First-principles data

Formula  Space group  Case  Theory  Energy relative to the unstrained cell [meV/atom]  Mean in-plane stress, positive in tension [GPa]
monoclinic Ni3PtTi4Si4  #6  (001)-plane biaxial strain: +2.4%  CHGNet 0.3.0 (machine-learned potential)  5.039  2.267
cubic In4HgMgS8  #216  (110)-plane biaxial strain: +3%  MACE-MPA-0 (machine-learned potential)  13.32  2.987
W2MoGeSi5  Fmm2  +1.6% biaxial strain in the (001) plane  PET-OMAD-S (machine-learned potential)  9.212  6.723
Cd4SSeTe2  R3m  +3% biaxial strain in the (0001) plane  GGA-PBE  11.60  2.004